crystal  system  functional  remark  Fermi-level-independent charge state in the band gap of amorphous In2O3 [e]
vacant O site near the boundary between non-crystalline HfO2 and non-crystalline In2O3  z = 0.7 Å into a-HfO2 (z = 0 at interface 2), bonding neighbors: 2 Hf, 2 In  TASK  one site in one model; shallow levels aren't counted; a nearby site is lower; a lower state of another sort isn't counted; a lower structure may be missing  2